Calculated properties

According to r2SCAN meta-GGA, Ge DB with Ge_2O backbonding near the HfO2/Ge(001) interface (0.4 Å into the Ge from interface 2, the lower (001) face of Ge against HfO2, total charge -1, reaction: Ge-H + H in a bond of the channel → bare Ge + H2) (remark: one path at one site in one model; the bonds that change differ from those named; may include a change elsewhere in the stack; an end point may not be fully relaxed; the path dips below its start; the reactants have a lower arrangement; the products have a lower arrangement; only H's modes are counted; not checked against measurements) has a ZPE correction to the forward barrier (H) of -0.104 eV, a ZPE correction to the forward barrier (D) of -0.073 eV, a zero-point energy correction to the reverse barrier for hydrogen of -0.101 eV, a change in reverse barrier height due to zero-point energy, D case of -0.071 eV, a ZPE correction to the reaction energy (H) of -0.003 eV and a zero-point energy contribution to ΔE of reaction, with deuterium of -0.002 eV.
At the rev-vdW-DF2 level, an ordered monolayer of the silanetriol C6H3F5O3Si (O-H* + R-Si(OH)3 → O-Si(OH)2R* + H2O, R = pentafluorophenyl) on hexagonal 4H-SiC(0001) with one OH per top-layer Si (molecular coverage 3.05 nm⁻², 1 per periodic cell) (remark: this kind of calculation missed its lab check; on the hexagonally stacked one of this polytype's two terraces; such changes were mostly too negative; the silanes aren't cross-linked; the uncoated slab has two close forms, which differ in work function) shows a ΔWF upon coating (vacuum-level offset, band bending not included) of 0.82 eV.
According to optB88-vdW//rev-vdW-DF2, CH3C(C)CH3* dissociation to CH3C(C)CH2* + H* on the RuAl(110) surface exposing both Al and Ru (remark: not checked against measurements) has a ΔE_r (each adsorbed species calculated separately) of -0.20 eV.
At the G0W0@ωB97X-D3(BJ)//ωB97X-D3(BJ) level, gaseous Ni(CO)2(PF3) (name: dicarbonyl(trifluorophosphine)nickel) (remark: not checked against measurements) shows a binding energy of occupied level 13 counted down from the HOMO, degenerate levels counted once of 19.5 eV, a binding energy of occupied level 14 counted down from the HOMO, degenerate levels counted once of 22.6 eV, a binding energy of occupied level 15 counted down from the HOMO, degenerate levels counted once of 35.2 eV, a binding energy of occupied level 16 counted down from the HOMO, degenerate levels counted once of 38.3 eV and a binding energy of occupied level 17 counted down from the HOMO, degenerate levels counted once of 39.8 eV.
According to transition-state theory on RPBE with PBEsol's prefactor, a single nickel adatom at an A-type step, with its square microfacet, on Hf(0001) (remark: the same calculation in r2SCAN+rVV10 missed its lab check on barriers; the program warned about an electronic state; the slab's magnetism may be an artefact) has an on-terrace surface-diffusion hopping rate per path at 25 °C of 4.1e+07 s⁻¹, an on-terrace surface-diffusion hopping rate per path at 100 °C of 3.9e+08 s⁻¹, an on-terrace surface-diffusion hopping rate per path at 250 °C of 5.2e+09 s⁻¹ and an on-terrace surface-diffusion hopping rate per path at 400 °C of 2.1e+10 s⁻¹.
According to LAK on r2SCAN geometries, an O atom (bonded to 2 In and 1 Ga; to 2 In, 1 Ga and 1 Zn without the defect; 2.64 Å from the defect) at an O vacancy with one H 3.0 Å away (charge -1; as H on metal; the missing O was bonded to 1 In, 1 Ga and 1 Zn; the metals nearest to the vacant site are Zn at 1.6 Å, In at 2.0 Å, Ga at 2.5 Å, Zn at 3.1 Å and Zn at 3.5 Å) in amorphous InGaZnO4 cooled from the melt at 270 K/ps (remark: such values missed their lab check; a learned potential made the glass; it may ionize in a larger cell; metals trap two of the electrons, and in HSE06 such forms are almost never as stable as charge +1; includes a lasting rearrangement of the glass) has an electric quadrupole coupling constant C_Q of the O-17 nucleus of -2.52 MHz.
According to r2SCAN-D4/SMD//B3LYP-D4, the scission of the Si-N bond of SiF3-NHSiH3 (a Si3N4 model cluster) by HF2⁻ in aqueous solution (extra explicit waters: 2, etchant: 1 M, mechanism: associative) (remark: this method missed its lab check) has a Gibbs free energy change from the separated reactants to the product complex at 25 °C of -75.2 kJ mol⁻¹.
At the HSE06+rVV10 on r2SCAN+rVV10 geometries level, Pb single atom + V_S(top) + V_S(bottom), nearest pair, in free-standing 1T-SnS2 monolayer (remark: the same calculation in r2SCAN+rVV10 missed its lab check) shows a binding energy at the most stable site, relative to the free atom (positive = bound) of 3.50 eV, an E_TS − E_free atom for penetration through the sheet of -1.43 eV, a most favorable site energy, adatom on the perfect sheet as reference of -1.32 eV and an energy of the penetration transition state referenced to the adatom on the pristine sheet of 0.76 eV.
According to rev-vdW-DF2, I atom on the mixed Co/Si-terminated CoSi(100) surface bearing 3.4 CO/nm² (A = 1.17 nm²) has a q_ads (Bader) of -0.29 e, a change in surface work function after adsorption of 0.00 eV and a highest harmonic wavenumber of the adsorbate of 118 cm⁻¹.
According to r2SCAN+rVV10, a free-standing (100) film of 6 cation layers cut from β (C2/m) Ga2O3 (indexed on a 12.2 × 3.0 × 5.8 Å cell, 2×1 cell, bare, doped with 1 In for Ga per 35 Å² cell, dopants in the outermost cation layer) (remark: not checked against measurements) has a mean change on doping in the bond vectors of cation layer 1, counted from the face near the dopants of 0.12 Å, a mean change on doping in the bond vectors of cation layer 2, counted from the face near the dopants of 0.02 Å, a mean change on doping in the bond vectors of cation layer 3, counted from the face near the dopants of 0.00 Å, a mean change on doping in the bond vectors of cation layer 4, counted from the face near the dopants of 0.00 Å, a mean change on doping in the bond vectors of cation layer 5, counted from the face near the dopants of 0.00 Å and a mean change on doping in the bond vectors of cation layer 6, counted from the face near the dopants of 0.00 Å.
According to RPBE//rev-vdW-DF2, CH3CH(CH2)OH(ads) → CH3C(CH2)OH(ads) + H(ads) on the W(110) surface has a forward activation barrier from the adsorbed reactant of 0.43 eV.
According to rev-vdW-DF2, the reaction HCOOH* → COOH* + H* on Mo(110) precovered with 6.2 O per nm² (1.12 nm² cell) (remark: not checked against measurements) has a ΔE_r (each adsorbed species calculated separately) of -0.39 eV.
At the r2SCAN meta-GGA level, cleavage on the (100) plane of AlP (F-43m) (cut between atomic planes 1.37 Å apart, with Al outermost on one side and P on the other) (remark: may depend on the slab's thickness) shows an ideal work of separation (rigid, fully separated) of 5.375 J m⁻².
According to r2SCAN meta-GGA, sodium diffusion by exchange with a vacancy in tantalum carbide TaC (No. 225) (substitutional on the Ta site, paired with a Ta vacancy, chemical potentials limited by the elemental phases or spontaneous vacancy formation, competing compounds neglected) (remark: this method missed its lab check; diffusion in real samples may be far faster) has an activation energy of diffusion with equilibrium vacancies, Ta-rich of 8.07 eV and an activation energy of diffusion with equilibrium vacancies, C-rich of 7.44 eV.
According to DFT (PBEsol), the indium antimonide InSb (No. 216) ((111)[-1-12] shear loading, all other σ_ij = 0) (remark: not checked against measurements) has an engineering shear strain γ_m corresponding to the stress maximum of 26.7 %.
According to HSE06 hybrid DFT, Er on Mo's site in 2H-MoTe2 (P63/mmc) (remark: a charge may not be stable; not checked against measurements; 4f levels left out) has a (2−/3−) triple acceptor level above the valence band of 1.14 eV and a (2−/3−) triple acceptor level below the conduction band of 0.06 eV.
According to r2SCAN meta-GGA, an O atom (bonded to 3 Ga; 2.71 Å from the defect) at an O vacancy with one H 2.1 Å away (charge -1; as H on metal; the missing O was bonded to 3 Ga; the metals nearest to the vacant site are Ga at 1.5 Å, Ga at 1.6 Å, Ga at 2.1 Å, Ga at 3.2 Å and Zn at 3.3 Å) in Ga-Zn-O in the amorphous phase (Ga:Zn at. ratio 5:1) (remark: not checked against measurements; a learned potential made the glass; metals trap two of the electrons; without the cell's charged background, about 0.2 eV higher per unit of positive charge; with the core hole its sign may differ) has an initial-state ΔBE(O 1s) vs. the O mean in the defect-free film of 0.08 eV and an initial-state O 1s core-level binding energy shift relative to the same atom in the defect-free structure of -0.19 eV.
According to PBEsol on rescaled r2SCAN geometries, a chlorine interstitial in titanium boride TiB2 (No. 191) (p(HCl) = p(H2) = 1 bar, assuming no compound formation) (remark: not checked against measurements) has a log10 of the equilibrium concentration of dissolved Cl in atoms per host atom at 100 °C of -173.6, a log10 of the equilibrium concentration of dissolved Cl in atoms per host atom at 400 °C of -98.8 and a log10 of the equilibrium concentration of dissolved Cl in atoms per host atom at 800 °C of -64.0.
At the PBEsol ΔSCF on r2SCAN+rVV10 geometries level, a Cl atom (in AlCl2; bonded to Al) of reacted AlCl3 (split into AlCl2 (on Hf and O) and Cl (on Hf)) on clean (001) face of HfO2 in the monoclinic phase (adsorption density 0.95 nm⁻²) (remark: not checked against measurements; the surface is metastable, as it has a lower form; other products may be lower) shows a chemical shift ΔE_b of the chlorine 2p3/2 binding energy relative to chlorine bonded to aluminum in AlCl3 vapour of -2.37 eV.
According to PBE0-D3(BJ) on r2SCAN+rVV10 geometries, the reaction Sn-O + HCl → Sn-Cl + H-O of one molecule with one Sn-O bond in a-SnO2 (for cleavage of one 1.92 Å bond selected for a low transition-state energy, where the attacked Sn has 6 O neighbors and the departing O has 2 Sn neighbors, with an Sn–O–Sn angle of 140°) (remark: a learned potential made the glass) has a calculated electronic gap of the cell at k = 0 before the gas molecule enters of 3.02 eV.
At the HSE06 ΔSCF on r2SCAN+rVV10 geometries level, a Cl atom (in BCl2; bonded to B; one of 2 alike) of reacted BCl3 (split into CH3BCl2 (with CH3 from the slab, with no bond to the surface) and Cl (on Si)) on TMS-silylated amorphous SiO2 with 2.1 O-SiMe3 and 2.1 OH per nm² (adsorption density 0.69 nm⁻²) (remark: not checked against measurements; one small patch, and a learned potential made the glass; the surface is metastable, as it has a lower form; other products may be lower) shows a chemical shift ΔE_b of the chlorine 2p3/2 binding energy relative to chlorine bonded to boron in BCl3 vapour of -1.81 eV.
According to HSE06 hybrid DFT, interstitial H in the near-interface region of the SiO2/GaN(1-100) system (1.9 Å from interface 2 in a-SiO2, bonded to 1 O for q = +1 and to 1 Si for q = -1) (remark: one site in one model) has a net spin magnetic moment in charge state +1 of 0.00 Bohr magnetons, a length of the shortest bond formed by the H atom, with O, charge state +1 of 0.987 Å and a partial charge of the hydrogen atom from intrinsic atomic orbitals, charge state +1 of 0.42 e.
At the binary-encounter-Bethe (BEB) theory on G0W0 levels//ωB97X-D3(BJ) level, gaseous PFCl2 (name: dichlorofluorophosphine) (remark: this method missed its lab check) shows a peak electron-impact TICS of 10.5 Å².
According to r2SCAN+rVV10//rev-vdW-DF2, the dissociation of adsorbed NH3 into adsorbed NH2 and H on CH2CHCH2-precovered Ir(211) (1.8 CH2CHCH2 per nm²) (A = 1.09 nm²) (remark: not checked against measurements) has a ΔE_r (each adsorbed species calculated separately) of -0.77 eV.